Calculated properties

LAK on r²SCAN geometries predicts that an O atom (bonded to 2 Ga and 1 Zn; 3.13 Å from the defect) at an O vacancy (charge 0; the missing O was bonded to 2 Ga and 1 Zn; nearest metals Ga at 1.7 Å, Zn at 1.7 Å, Ga at 2.4 Å, Ga at 3.2 Å and Ga at 3.5 Å) in a-GaZnO (Ga:Zn = 2:1) (remark: such values missed their lab check; a learned potential made the glass) has an oxygen-17 quadrupolar coupling C_Q of 4.79 MHz.

RPBE-D3//r²SCAN+rVV10 predicts that Sn(NMe2)4 adsorbed on hydroxylated monoclinic HfO2(001), with 7.6 bridging OH per nm² (molecular adsorption, coverage 0.95 nm⁻²) (remark: not checked against measurements; at best metastable, as a reacted form is lower in r2SCAN+rVV10) has a ΔE$_{ads}$ (negative means binding) of -1.69 eV.

optB88-vdW//rev-vdW-DF2 predicts that SiF$_2$CH$_3$* → CH$_3$* + SiF$_2$* on the Si-terminated HfSi(210) surface (b < c < a) (remark: the same calculation in rev-vdW-DF2 missed its lab check) has an activation energy (E$_a$) relative to the adsorbed reactant state of 1.00 eV.

r²SCAN gives an O atom (bonded to 1 In and 3 Zn; 2.91 Å from the defect) at an O vacancy holding one H (charge +1; as H on metal; the missing O was bonded to 4 Zn; nearest metals Zn at 1.8 Å, Zn at 1.8 Å, Zn at 2.0 Å, Zn at 2.4 Å and Zn at 3.1 Å) in a-InZnO (In:Zn = 1:2) (remark: such values missed their lab check; a learned potential made the glass) an oxygen-17 quadrupolar coupling C_Q of -2.64 MHz and a quadrupolar asymmetry parameter η$_Q$ of 0.58.